Calculated properties

At the PBE0 level, Ga substituting for Zn (site 4 of 5) in 15R-ZnS (R3m) (1 in 20) shows a calculated energy separation between the highest filled and lowest empty states of 0.000 eV.